HfSnSe4 in P-3m1, trigonal, +0.8% biaxial strain in the (0001) plane / MACE-MPA-0+D3(BJ) (machine-learned potential) / cell volume per atom: 25.7 A^3/atom